{"formula": "(110)-oriented AlMnPt2 surface", "sg": "P4/mmm, no. 123", "case": "8.0 Å thick", "xc": "r²SCAN", "remark": "not the ground state", "computed band gap [eV]": 0.00}
{"formula": "(110)-oriented CuNi3 surface", "sg": "P4/mmm, no. 123", "case": "3.5 Å thick", "xc": "mBEEF", "magnetic moment [Bohr magnetons per atom]": 0.57}
{"formula": "GaSiSr", "sg": "I41md, no. 109", "case": "barium substitutional on strontium (Ba_{Sr}), substitution level 1/10", "xc": "PET-OMat-S (machine-learned potential)", "energy of substitution [eV]": 0.16}
{"formula": "AgNbSe3", "sg": "Cmcm", "xc": "r²SCAN", "enthalpy of formation [eV/atom]": -0.64}
{"formula": "Ni2Pd4Pt3", "sg": "Fmm2, no. 42", "xc": "PET-OMat-S (machine-learned potential)", "atomic volume [Å³ per atom]": 14.5}
{"formula": "Ca2CdAs2", "sg": "Cmc21", "case": "(110) surface, 12.4 Å film", "xc": "HSE06", "surface formation energy [J/m^2]": 0.95}
{"formula": "KVCl6", "sg": "F-43m", "xc": "PBEsol", "isotropic Poisson ratio (VRH)": 0.356, "polycrystalline longitudinal sound velocity [km/s]": 2.387, "transverse sound velocity vt of the polycrystalline aggregate [km/s]": 1.127, "Debye temperature ΘD from the average sound velocity [K]": 124.9}
{"formula": "(100)-oriented Cs2SnTe4Zn surface", "sg": "I-42m, no. 121", "case": "13.5 Å thick", "xc": "r2SCAN+SOC", "ionization energy [eV]": 5.13}
{"formula": "TaMn2B4", "sg": "Immm", "case": "C substituting for B (3-fold site), 1 in 20", "xc": "PBEsol+DMFT", "max. long-lived d moment (PM state) [μB]": 1.487, "largest unscreened (instantaneous) d-shell local moment [μB]": 2.330}
{"formula": "BiHg2I3Zn", "sg": "Pm, no. 6", "xc": "HSE06", "computed band gap [eV]": 0.22}
{"formula": "Ca3MgO12", "sg": "C2, no. 5", "xc": "MACE-MPA-0+D3(BJ) (machine-learned potential)", "G_VRH [GPa]": 36.36, "polycrystalline Young's modulus (Hill) [GPa]": 96.67, "highest Γ-point phonon frequency of the simulation cell [1/cm]": 877.6, "energy relative to the composition-weighted average of CaO3 and MgO3 in their Aea2 forms [meV atom⁻¹]": 0.828, "isotropic Poisson ratio (VRH)": 0.329, "polycrystalline longitudinal sound velocity [km/s]": 6.896}
{"formula": "(100)-oriented AlZn surface", "sg": "P4/nmm, no. 129", "case": "12.7 Å thick", "xc": "HISS", "computed band gap [eV]": 0.00}
{"formula": "PtTa5", "sg": "Cmmm, no. 65", "xc": "r2SCAN+SOC", "remark": "doubtful: it includes the strain energy of another functional's geometry", "enthalpy of formation [eV/atom]": -0.26}
{"formula": "STi", "sg": "P-6m2, no. 187", "xc": "optB88-vdW", "density of states within about 0.4 eV of the Fermi energy [states/eV per atom]": 0.371}
{"formula": "(001)-oriented AuCu2 surface", "sg": "I41/amd, no. 141", "case": "5.7 Å thick", "xc": "HISS", "remark": "doubtful: the k-mesh, or the interpolation on it, may be too coarse", "workfunction [eV]": 4.60}
{"formula": "(11-20)-oriented AlCaCu2 surface", "sg": "R3m, no. 160", "case": "8.3 Å thick", "xc": "r²SCAN", "density of states within about 0.2 eV of the Fermi energy [states/eV per atom]": 0.631}